Relaxed structures from a DFT study of Sc on Pd's site at the 1/2⟨110⟩ edge dislocation in Pd (Fm-3m)

They can include metastable forms and reference structures, such as a clean host or a free molecule. Learned potentials proposed many of the starting structures, and made any amorphous part.

The defect in the dipole's cell (Pd743Sc), relaxed in PBEsol with the first 504 atoms held:
744
Lattice="42.7653 0 0 0.0709 26.8455 2.3746 0 0 9.4982" pbc="T T T"
Pd 17.099 1.223 0.717
Pd 42.672 1.163 0.729
Pd 2.759 1.301 0.702
Pd 5.615 1.403 0.681
Pd 8.49 1.445 0.675
Pd 11.375 1.429 0.677
Pd 14.242 1.353 0.69
Pd 28.56 7.422 0.691
Pd 31.296 7.415 0.692
Pd 34.032 7.45 0.688
Pd 25.825 7.469 0.686
Pd 36.768 7.527 0.678
Pd 23.094 7.56 0.677
Pd 17.703 7.836 0.699
Pd 2.09 7.926 0.721
Pd 36.985 0.884 0.775
Pd 39.826 1.018 0.753
Pd 15.075 7.994 0.783
Pd 4.701 8.055 0.832
Pd 12.482 8.064 0.921
Pd 9.889 8.043 1.013
Pd 7.291 8.064 0.969
Pd 1.243 3.424 1.444
Pd 15.761 3.484 1.424
Pd 4.111 3.552 1.403
Pd 7.01 3.616 1.367
Pd 9.948 3.619 1.358
Pd 12.875 3.589 1.381
Pd 35.514 3.035 1.523
Pd 38.33 3.146 1.502
Pd 18.623 3.336 1.463
Pd 41.16 3.28 1.475
Pd 27.237 9.691 1.487
Pd 29.941 9.666 1.484
Pd 32.646 9.678 1.485
Pd 35.349 9.732 1.488
Pd 24.538 9.759 1.493
Pd 38.043 9.832 1.492
Pd 21.853 9.876 1.502
Pd 19.187 10.027 1.525
Pd 40.721 9.968 1.505
Pd 0.616 10.122 1.538
Pd 16.535 10.191 1.566
Pd 3.267 10.27 1.586
Pd 5.924 10.349 1.65
Pd 13.882 10.313 1.624
Pd 37.923 16.639 1.573
Pd 40.577 16.795 1.613
Pd 0.483 16.94 1.633
Pd 16.674 16.993 1.633
Pd 3.171 17.056 1.639
Pd 5.872 17.128 1.643
Pd 11.281 17.143 1.644
Pd 13.982 17.092 1.639
Pd 8.577 17.154 1.645
Pd 11.226 10.348 1.686
Pd 8.577 10.352 1.699
Pd 8.475 5.786 1.98
Pd 11.438 5.781 2
Pd 14.426 5.729 2.107
Pd 5.493 5.775 2.059
Pd 39.642 5.413 2.242
Pd 20.17 5.457 2.229
Pd 42.453 5.544 2.21
Pd 17.334 5.599 2.187
Pd 2.546 5.68 2.16
Pd 25.754 5.236 2.28
Pd 28.529 5.183 2.29
Pd 31.3 5.176 2.292
Pd 34.073 5.216 2.284
Pd 22.97 5.331 2.259
Pd 36.852 5.298 2.267
Pd 33.977 11.957 2.293
Pd 36.66 12.037 2.307
Pd 39.332 12.167 2.324
Pd 41.996 12.32 2.348
Pd 4.317 26.004 2.342
Pd 12.827 26.043 2.337
Pd 7.152 26.075 2.332
Pd 9.99 26.089 2.332
Pd 17.918 12.384 2.362
Pd 1.894 12.47 2.375
Pd 15.253 12.525 2.39
Pd 4.564 12.58 2.404
Pd 7.238 12.622 2.434
Pd 9.909 12.623 2.443
Pd 12.581 12.602 2.422
Pd 39.099 18.989 2.442
Pd 4.473 19.346 2.444
Pd 15.414 19.299 2.449
Pd 7.209 19.397 2.438
Pd 9.945 19.406 2.438
Pd 12.681 19.374 2.441
Pd 38.553 25.603 2.409
Pd 41.402 25.748 2.385
Pd 1.48 25.888 2.362
Pd 15.665 25.943 2.352
Pd 41.786 19.131 2.461
Pd 1.74 19.254 2.455
Pd 9.933 1.444 3.05
Pd 21.734 7.62 3.048
Pd 38.132 7.58 3.047
Pd 40.849 7.706 3.042
Pd 38.405 0.949 3.139
Pd 41.248 1.09 3.115
Pd 1.333 1.235 3.09
Pd 15.671 1.293 3.078
Pd 4.186 1.359 3.065
Pd 7.05 1.432 3.051
Pd 12.811 1.399 3.056
Pd 27.192 7.44 3.064
Pd 29.928 7.414 3.066
Pd 32.664 7.428 3.065
Pd 24.458 7.51 3.056
Pd 35.4 7.484 3.058
Pd 0.767 7.849 3.065
Pd 19.036 7.759 3.056
Pd 16.382 7.917 3.107
Pd 3.401 8 3.143
Pd 37.971 14.367 3.131
Pd 13.777 8.047 3.224
Pd 40.634 14.519 3.158
Pd 0.533 14.671 3.181
Pd 16.62 14.729 3.186
Pd 3.207 14.797 3.197
Pd 13.942 14.833 3.203
Pd 5.89 14.87 3.212
Pd 8.575 14.893 3.223
Pd 11.259 14.882 3.219
Pd 3.027 21.535 3.233
Pd 5.805 21.612 3.218
Pd 8.577 21.646 3.212
Pd 11.348 21.633 3.215
Pd 14.124 21.575 3.226
Pd 5.997 8.076 3.279
Pd 40.196 21.293 3.289
Pd 0.238 21.423 3.258
Pd 8.589 8.047 3.383
Pd 11.187 8.053 3.356
Pd 8.476 3.621 3.733
Pd 11.417 3.611 3.74
Pd 17.194 3.412 3.819
Pd 42.581 3.352 3.835
Pd 2.674 3.493 3.799
Pd 14.322 3.546 3.776
Pd 5.555 3.595 3.758
Pd 34.11 2.994 3.905
Pd 36.921 3.086 3.888
Pd 39.743 3.211 3.863
Pd 20.046 3.261 3.853
Pd 25.887 9.719 3.865
Pd 28.589 9.673 3.86
Pd 31.293 9.667 3.858
Pd 33.998 9.699 3.861
Pd 23.193 9.812 3.871
Pd 36.698 9.776 3.864
Pd 20.518 9.949 3.886
Pd 39.384 9.897 3.871
Pd 42.053 10.044 3.894
Pd 17.86 10.109 3.918
Pd 1.941 10.2 3.935
Pd 4.595 10.321 3.991
Pd 12.553 10.34 4.032
Pd 15.209 10.262 3.968
Pd 39.249 16.718 3.97
Pd 41.91 16.87 4
Pd 1.825 17.003 4.012
Pd 15.33 17.049 4.011
Pd 4.52 17.098 4.015
Pd 7.224 17.146 4.019
Pd 12.632 17.124 4.016
Pd 9.929 17.153 4.02
Pd 41.49 23.557 4.024
Pd 1.553 23.69 3.998
Pd 15.594 23.741 3.99
Pd 4.367 23.796 3.978
Pd 12.782 23.831 3.973
Pd 7.174 23.86 3.968
Pd 9.977 23.872 3.967
Pd 9.901 10.349 4.076
Pd 7.252 10.355 4.055
Pd 38.644 23.414 4.054
Pd 6.989 5.788 4.382
Pd 9.954 5.783 4.352
Pd 12.933 5.767 4.423
Pd 4.006 5.738 4.491
Pd 15.892 5.67 4.529
Pd 24.363 5.279 4.645
Pd 21.572 5.391 4.62
Pd 38.245 5.352 4.63
Pd 18.758 5.527 4.585
Pd 41.043 5.477 4.601
Pd 1.108 5.613 4.563
Pd 27.142 5.204 4.661
Pd 29.914 5.174 4.666
Pd 32.686 5.19 4.664
Pd 35.461 5.252 4.652
Pd 35.319 11.989 4.675
Pd 37.998 12.097 4.69
Pd 40.665 12.242 4.71
Pd 19.249 12.303 4.723
Pd 0.562 12.397 4.736
Pd 42.824 25.82 4.747
Pd 17.086 25.878 4.738
Pd 2.899 25.951 4.726
Pd 5.735 26.046 4.71
Pd 14.246 25.999 4.718
Pd 8.571 26.089 4.706
Pd 11.409 26.073 4.708
Pd 3.228 12.533 4.763
Pd 16.587 12.46 4.75
Pd 5.901 12.609 4.794
Pd 8.574 12.625 4.817
Pd 11.244 12.617 4.81
Pd 13.917 12.572 4.78
Pd 40.437 19.062 4.831
Pd 0.378 19.195 4.834
Pd 3.105 19.305 4.824
Pd 14.048 19.342 4.819
Pd 5.841 19.377 4.815
Pd 8.577 19.406 4.812
Pd 11.313 19.395 4.813
Pd 37.128 25.535 4.797
Pd 39.978 25.675 4.771
Pd 5.615 1.403 5.43
Pd 8.49 1.445 5.424
Pd 11.375 1.429 5.426
Pd 14.242 1.353 5.44
Pd 28.56 7.422 5.44
Pd 31.296 7.415 5.441
Pd 34.032 7.45 5.437
Pd 25.825 7.469 5.435
Pd 36.768 7.527 5.427
Pd 23.094 7.56 5.426
Pd 39.493 7.641 5.417
Pd 20.381 7.686 5.423
Pd 17.703 7.836 5.448
Pd 42.196 7.776 5.423
Pd 36.985 0.884 5.524
Pd 39.826 1.018 5.502
Pd 17.099 1.223 5.466
Pd 42.672 1.163 5.478
Pd 2.759 1.301 5.452
Pd 2.09 7.926 5.47
Pd 15.075 7.994 5.532
Pd 36.638 14.301 5.492
Pd 39.303 14.441 5.519
Pd 41.965 14.597 5.545
Pd 4.701 8.055 5.581
Pd 1.869 14.739 5.564
Pd 17.954 14.658 5.551
Pd 4.548 14.841 5.579
Pd 15.282 14.788 5.569
Pd 7.233 14.886 5.593
Pd 9.917 14.891 5.597
Pd 12.601 14.864 5.586
Pd 41.603 21.359 5.647
Pd 1.634 21.482 5.619
Pd 15.515 21.529 5.611
Pd 4.417 21.579 5.599
Pd 7.191 21.635 5.588
Pd 9.963 21.645 5.587
Pd 12.735 21.609 5.594
Pd 7.291 8.064 5.718
Pd 12.482 8.064 5.67
Pd 38.778 21.224 5.683
Pd 9.889 8.043 5.763
Pd 7.01 3.616 6.116
Pd 9.948 3.619 6.107
Pd 12.875 3.589 6.13
Pd 18.623 3.336 6.212
Pd 41.16 3.28 6.225
Pd 1.243 3.424 6.193
Pd 15.761 3.484 6.173
Pd 4.111 3.552 6.153
Pd 27.237 9.691 6.236
Pd 29.941 9.666 6.233
Pd 32.646 9.678 6.234
Pd 35.349 9.732 6.237
Pd 24.538 9.759 6.242
Pd 38.043 9.832 6.241
Pd 35.514 3.035 6.272
Pd 38.33 3.146 6.251
Pd 21.853 9.876 6.251
Pd 19.187 10.027 6.274
Pd 40.721 9.968 6.254
Pd 0.616 10.122 6.287
Pd 16.535 10.191 6.316
Pd 3.267 10.27 6.336
Pd 37.923 16.639 6.322
Pd 5.771 23.834 6.346
Pd 8.575 23.873 6.341
Pd 11.379 23.858 6.343
Pd 5.924 10.349 6.399
Pd 11.226 10.348 6.435
Pd 13.882 10.313 6.373
Pd 8.577 10.352 6.448
Pd 40.577 16.795 6.362
Pd 0.483 16.94 6.382
Pd 16.674 16.993 6.382
Pd 3.171 17.056 6.388
Pd 5.872 17.128 6.392
Pd 11.281 17.143 6.393
Pd 13.982 17.092 6.388
Pd 8.577 17.154 6.395
Pd 40.069 23.486 6.413
Pd 0.141 23.626 6.385
Pd 2.961 23.748 6.362
Pd 14.187 23.792 6.355
Pd 8.475 5.786 6.729
Pd 11.438 5.781 6.749
Pd 5.493 5.775 6.808
Pd 17.334 5.599 6.937
Pd 2.546 5.68 6.909
Pd 14.426 5.729 6.856
Pd 25.754 5.236 7.029
Pd 28.529 5.183 7.039
Pd 31.3 5.176 7.041
Pd 34.073 5.216 7.034
Pd 22.97 5.331 7.008
Pd 36.852 5.298 7.016
Pd 39.642 5.413 6.991
Pd 20.17 5.457 6.978
Pd 42.453 5.544 6.959
Pd 33.977 11.957 7.042
Pd 36.66 12.037 7.057
Pd 39.332 12.167 7.073
Pd 41.996 12.32 7.097
Pd 17.918 12.384 7.111
Pd 1.894 12.47 7.124
Pd 15.253 12.525 7.139
Pd 41.402 25.748 7.134
Pd 1.48 25.888 7.111
Pd 15.665 25.943 7.102
Pd 4.317 26.004 7.091
Pd 12.827 26.043 7.086
Pd 7.152 26.075 7.082
Pd 9.99 26.089 7.081
Pd 4.564 12.58 7.153
Pd 7.238 12.622 7.183
Pd 9.909 12.623 7.192
Pd 12.581 12.602 7.171
Pd 39.099 18.989 7.191
Pd 41.786 19.131 7.21
Pd 1.74 19.254 7.204
Pd 4.473 19.346 7.193
Pd 15.414 19.299 7.198
Pd 7.209 19.397 7.187
Pd 9.945 19.406 7.187
Pd 12.681 19.374 7.19
Pd 38.553 25.603 7.159
Pd 1.333 1.235 7.839
Pd 15.671 1.293 7.827
Pd 4.186 1.359 7.814
Pd 7.05 1.432 7.799
Pd 9.933 1.444 7.799
Pd 12.811 1.399 7.805
Pd 27.192 7.44 7.813
Pd 29.928 7.414 7.815
Pd 32.664 7.428 7.814
Pd 24.458 7.51 7.805
Pd 35.4 7.484 7.807
Pd 21.734 7.62 7.797
Pd 38.132 7.58 7.796
Pd 40.849 7.706 7.791
Pd 0.767 7.849 7.814
Pd 19.036 7.759 7.804
Pd 38.405 0.949 7.887
Pd 41.248 1.09 7.864
Pd 16.382 7.917 7.856
Pd 3.401 8 7.892
Pd 37.971 14.367 7.88
Pd 40.634 14.519 7.907
Pd 0.533 14.671 7.93
Pd 16.62 14.729 7.935
Pd 3.207 14.797 7.946
Pd 13.777 8.047 7.973
Pd 5.997 8.076 8.028
Pd 13.942 14.833 7.953
Pd 5.89 14.87 7.961
Pd 8.575 14.893 7.972
Pd 11.259 14.883 7.968
Pd 40.196 21.293 8.038
Pd 0.238 21.423 8.007
Pd 3.027 21.535 7.982
Pd 5.805 21.612 7.967
Pd 8.577 21.646 7.961
Pd 11.348 21.633 7.964
Pd 14.124 21.575 7.975
Pd 8.589 8.047 8.132
Pd 11.187 8.053 8.105
Pd 2.674 3.493 8.548
Pd 14.322 3.546 8.525
Pd 5.555 3.595 8.507
Pd 8.476 3.621 8.482
Pd 11.417 3.611 8.489
Pd 36.921 3.086 8.637
Pd 39.743 3.211 8.612
Pd 20.046 3.261 8.602
Pd 17.194 3.412 8.568
Pd 42.581 3.352 8.584
Pd 25.887 9.719 8.614
Pd 28.589 9.673 8.609
Pd 31.293 9.667 8.607
Pd 33.998 9.699 8.61
Pd 23.193 9.812 8.62
Pd 36.698 9.776 8.613
Pd 20.518 9.949 8.635
Pd 39.384 9.897 8.62
Pd 42.053 10.044 8.642
Pd 34.11 2.994 8.654
Pd 17.86 10.109 8.667
Pd 1.941 10.2 8.684
Pd 4.595 10.321 8.74
Pd 15.209 10.262 8.717
Pd 39.249 16.718 8.719
Pd 41.91 16.87 8.749
Pd 1.553 23.69 8.748
Pd 15.594 23.741 8.739
Pd 4.367 23.796 8.727
Pd 12.782 23.831 8.722
Pd 7.174 23.86 8.717
Pd 9.977 23.872 8.716
Pd 9.901 10.349 8.825
Pd 12.553 10.34 8.781
Pd 7.252 10.355 8.804
Pd 1.825 17.003 8.761
Pd 15.33 17.049 8.76
Pd 4.52 17.098 8.764
Pd 7.224 17.146 8.768
Pd 12.632 17.124 8.765
Pd 9.929 17.153 8.769
Pd 38.644 23.414 8.804
Pd 41.49 23.557 8.773
Pd 6.989 5.788 9.131
Pd 9.954 5.783 9.101
Pd 4.006 5.738 9.24
Pd 12.933 5.767 9.172
Pd 18.758 5.527 9.334
Pd 1.108 5.613 9.312
Pd 15.892 5.67 9.278
Pd 27.142 5.204 9.41
Pd 29.914 5.174 9.415
Pd 32.686 5.19 9.413
Pd 24.363 5.279 9.394
Pd 35.461 5.252 9.401
Pd 21.572 5.391 9.368
Pd 38.245 5.352 9.379
Pd 41.043 5.477 9.35
Pd 35.319 11.989 9.424
Pd 37.998 12.097 9.438
Pd 40.665 12.242 9.459
Pd 19.249 12.303 9.472
Pd 0.562 12.397 9.485
Pd 3.228 12.533 9.512
Pd 16.587 12.46 9.499
Pd 5.901 12.609 9.543
Pd 13.917 12.572 9.529
Pd 37.128 25.535 9.546
Pd 39.978 25.675 9.52
Pd 42.824 25.82 9.496
Pd 17.086 25.878 9.487
Pd 2.899 25.951 9.474
Pd 5.735 26.046 9.459
Pd 14.246 25.999 9.467
Pd 8.571 26.089 9.455
Pd 11.409 26.073 9.457
Pd 8.574 12.625 9.566
Pd 11.244 12.617 9.559
Pd 40.437 19.062 9.58
Pd 0.378 19.195 9.583
Pd 3.105 19.305 9.573
Pd 14.048 19.342 9.568
Pd 5.841 19.377 9.564
Pd 8.577 19.406 9.561
Pd 11.313 19.395 9.562
Pd 39.493 7.641 10.166
Pd 20.381 7.686 10.172
Pd 42.196 7.776 10.172
Pd 36.638 14.301 10.241
Pd 39.303 14.441 10.268
Pd 41.965 14.597 10.294
Pd 1.869 14.739 10.313
Pd 17.954 14.658 10.3
Pd 4.548 14.841 10.328
Pd 15.282 14.788 10.318
Pd 7.233 14.886 10.342
Pd 9.917 14.891 10.346
Pd 12.601 14.864 10.335
Pd 4.417 21.579 10.348
Pd 7.191 21.635 10.337
Pd 9.963 21.645 10.336
Pd 12.735 21.609 10.343
Pd 38.778 21.224 10.432
Pd 41.603 21.359 10.396
Pd 1.634 21.482 10.368
Pd 15.515 21.529 10.36
Pd 0.141 23.626 11.134
Pd 2.961 23.748 11.111
Pd 5.771 23.834 11.095
Pd 14.187 23.792 11.104
Pd 8.575 23.873 11.09
Pd 11.379 23.858 11.092
Pd 40.069 23.486 11.162
Pd 19.951 1.072 0.744
Pd 28.479 0.746 0.794
Pd 31.324 0.745 0.801
Pd 25.638 0.812 0.786
Pd 34.153 0.785 0.793
Pd 22.793 0.933 0.771
Pd 29.904 2.949 1.536
Pd 27.1 2.982 1.53
Pd 32.709 2.968 1.536
Pd 24.289 3.067 1.516
Pd 21.464 3.191 1.493
Pd 24.652 16.533 1.528
Pd 27.312 16.476 1.462
Pd 35.27 16.509 1.519
Pd 22.002 16.689 1.58
Pd 19.346 16.853 1.615
Pd 28.667 18.774 2.131
Pd 31.269 18.765 2.124
Pd 33.861 18.744 2.242
Pd 28.609 11.934 2.285
Pd 31.293 11.928 2.282
Pd 25.925 11.976 2.3
Pd 23.246 12.074 2.317
Pd 20.579 12.221 2.336
Pd 26.063 18.752 2.252
Pd 36.459 18.837 2.373
Pd 23.469 18.88 2.381
Pd 20.823 19.043 2.443
Pd 27.079 25.414 2.45
Pd 24.208 25.524 2.431
Pd 35.703 25.475 2.435
Pd 21.362 25.653 2.4
Pd 18.51 25.805 2.375
Pd 18.132 19.185 2.456
Pd 29.975 25.394 2.457
Pd 32.844 25.398 2.451
Pd 21.375 0.998 3.133
Pd 18.526 1.148 3.106
Pd 27.286 14.21 3.08
Pd 29.958 14.196 3.06
Pd 32.628 14.2 3.072
Pd 35.303 14.25 3.102
Pd 24.612 14.276 3.112
Pd 21.946 14.415 3.139
Pd 29.897 0.732 3.171
Pd 27.058 0.773 3.161
Pd 32.736 0.754 3.173
Pd 35.569 0.829 3.16
Pd 24.22 0.863 3.153
Pd 19.286 14.579 3.165
Pd 16.908 21.475 3.249
Pd 22.548 21.203 3.313
Pd 37.348 21.156 3.335
Pd 19.708 21.347 3.277
Pd 25.484 21.07 3.41
Pd 34.419 21.052 3.427
Pd 28.493 21.045 3.522
Pd 31.445 21.035 3.505
Pd 28.636 16.471 3.812
Pd 31.285 16.468 3.806
Pd 25.695 3.018 3.899
Pd 28.502 2.958 3.909
Pd 31.306 2.95 3.912
Pd 22.879 3.124 3.88
Pd 25.982 16.484 3.878
Pd 33.94 16.476 3.861
Pd 23.327 16.607 3.931
Pd 36.597 16.566 3.922
Pd 20.676 16.773 3.974
Pd 18.013 16.927 4
Pd 21.267 23.465 4.042
Pd 18.42 23.614 4.015
Pd 27.023 23.22 4.122
Pd 29.965 23.207 4.144
Pd 32.89 23.211 4.131
Pd 24.131 23.317 4.077
Pd 35.781 23.282 4.095
Pd 27.367 18.762 4.547
Pd 29.967 18.78 4.482
Pd 32.564 18.751 4.548
Pd 27.267 11.948 4.666
Pd 29.951 11.927 4.655
Pd 32.635 11.937 4.66
Pd 24.584 12.017 4.683
Pd 21.912 12.144 4.7
Pd 24.774 18.806 4.697
Pd 35.155 18.775 4.688
Pd 37.772 18.912 4.79
Pd 22.156 18.964 4.795
Pd 19.485 19.117 4.828
Pd 16.776 19.246 4.828
Pd 28.52 25.387 4.821
Pd 31.407 25.384 4.831
Pd 34.275 25.429 4.821
Pd 25.645 25.453 4.811
Pd 22.788 25.58 4.79
Pd 19.936 25.73 4.762
Pd 28.622 14.198 5.441
Pd 31.293 14.193 5.436
Pd 28.477 0.742 5.543
Pd 31.314 0.734 5.545
Pd 25.64 0.809 5.535
Pd 34.152 0.784 5.542
Pd 22.801 0.925 5.517
Pd 19.952 1.072 5.494
Pd 25.948 14.231 5.474
Pd 33.966 14.217 5.461
Pd 23.278 14.34 5.501
Pd 20.616 14.497 5.526
Pd 18.307 21.414 5.637
Pd 23.97 21.13 5.723
Pd 35.893 21.095 5.749
Pd 21.121 21.277 5.671
Pd 26.982 21.046 5.84
Pd 29.999 21.036 5.901
Pd 32.925 21.034 5.857
Pd 21.465 3.189 6.241
Pd 27.312 16.472 6.213
Pd 29.963 16.466 6.174
Pd 32.613 16.464 6.203
Pd 29.904 2.947 6.285
Pd 27.1 2.981 6.279
Pd 32.708 2.966 6.284
Pd 24.289 3.066 6.265
Pd 24.653 16.538 6.28
Pd 35.27 16.509 6.268
Pd 22.002 16.691 6.329
Pd 19.347 16.853 6.364
Pd 37.215 23.344 6.448
Pd 22.694 23.391 6.438
Pd 19.84 23.542 6.404
Pd 17.005 23.681 6.376
Pd 28.489 23.198 6.508
Pd 31.433 23.206 6.522
Pd 34.34 23.236 6.491
Pd 25.57 23.254 6.475
Pd 28.668 18.765 6.87
Pd 31.267 18.764 6.878
Pd 28.609 11.931 7.033
Pd 31.293 11.927 7.03
Pd 25.925 11.975 7.049
Pd 33.858 18.746 6.992
Pd 26.075 18.759 6.994
Pd 23.246 12.074 7.066
Pd 20.579 12.221 7.085
Pd 36.458 18.837 7.122
Pd 23.474 18.883 7.132
Pd 18.51 25.806 7.124
Pd 20.828 19.044 7.193
Pd 18.135 19.185 7.205
Pd 27.081 25.418 7.184
Pd 29.957 25.372 7.202
Pd 32.843 25.398 7.203
Pd 24.221 25.508 7.177
Pd 35.703 25.475 7.185
Pd 21.362 25.653 7.151
Pd 27.286 14.207 7.829
Pd 29.961 14.187 7.807
Pd 32.63 14.199 7.821
Pd 29.897 0.734 7.919
Pd 27.058 0.767 7.916
Pd 32.734 0.753 7.919
Pd 35.569 0.829 7.909
Pd 24.22 0.864 7.901
Pd 21.377 0.997 7.88
Pd 18.526 1.148 7.854
Pd 35.303 14.25 7.852
Pd 24.611 14.276 7.862
Pd 21.945 14.415 7.887
Pd 19.285 14.579 7.913
Pd 19.71 21.348 8.028
Pd 16.908 21.475 7.997
Pd 25.475 21.07 8.149
Pd 22.553 21.204 8.077
Pd 37.348 21.155 8.083
Pd 34.418 21.052 8.177
Pd 28.474 21.027 8.252
Pd 31.441 21.032 8.272
Pd 25.695 3.018 8.648
Pd 22.878 3.125 8.628
Pd 25.981 16.49 8.621
Pd 28.642 16.455 8.56
Pd 31.287 16.464 8.556
Pd 33.941 16.476 8.61
Pd 28.502 2.958 8.657
Pd 31.306 2.952 8.66
Pd 23.325 16.606 8.68
Pd 36.597 16.566 8.671
Pd 20.675 16.773 8.723
Pd 18.012 16.927 8.749
Pd 24.139 23.313 8.833
Pd 35.782 23.282 8.844
Pd 21.266 23.466 8.796
Pd 18.419 23.614 8.764
Pd 27.024 23.21 8.869
Pd 29.945 23.196 8.894
Pd 32.889 23.21 8.885
Pd 29.959 18.775 9.234
Pd 32.563 18.749 9.299
Pd 27.363 18.758 9.292
Pd 27.267 11.949 9.415
Pd 29.951 11.925 9.405
Pd 32.635 11.936 9.41
Pd 24.585 12.017 9.432
Pd 21.911 12.143 9.449
Pd 24.773 18.802 9.447
Pd 35.156 18.775 9.437
Pd 37.772 18.912 9.539
Pd 22.153 18.965 9.547
Pd 22.793 25.578 9.537
Pd 19.935 25.73 9.512
Pd 19.482 19.117 9.577
Pd 16.775 19.245 9.576
Pd 25.65 25.45 9.564
Pd 28.516 25.385 9.576
Pd 31.401 25.379 9.575
Pd 34.275 25.428 9.57
Pd 25.949 14.236 10.22
Pd 28.623 14.197 10.191
Pd 31.293 14.192 10.185
Pd 33.966 14.217 10.21
Pd 23.276 14.337 10.249
Pd 20.615 14.497 10.275
Pd 21.114 21.277 10.42
Pd 18.302 21.414 10.386
Pd 24.003 21.131 10.478
Pd 35.9 21.095 10.496
Sc 27.009 21.032 10.605
Pd 29.969 21.038 10.643
Pd 32.939 21.034 10.604
Pd 29.962 16.468 10.922
Pd 32.612 16.463 10.953
Pd 17.004 23.682 11.125
Pd 25.584 23.247 11.225
Pd 34.343 23.236 11.239
Pd 37.216 23.344 11.197
Pd 22.7 23.39 11.183
Pd 19.838 23.542 11.152
Pd 28.478 23.202 11.262
Pd 31.424 23.204 11.263
